DFT results

When an I atom (in H2HfI2N; bonded to Hf; one of 2 alike) of the adsorbed product of the step O-HfI3* + NH3 → O-HfI2(NH2)* + HI (earlier: HfI4 binds at O-H and loses I as HI) on α-cristobalite SiO2(101) with 4.9 single silanols per nm² (coverage 0.61 per nm²) is calculated with PBEsol ΔSCF on r2SCAN+rVV10 geometries (remark: its lab check passed, but had no case like this; the product may have lower forms), the core-level I 3d5/2 binding energy (from the vacuum level of the adsorbate-free surface, calibrated to one measured line) is 625.35 eV.
We ran DFT-PBEsol on Al5 cluster adsorbed on clean ZrN(100) (no chemical reaction with the support) (remark: the same calculation in r2SCAN+rVV10 missed its lab check) and found that its energy of the heaped or upright form less the flat-lying form is 0.40 eV.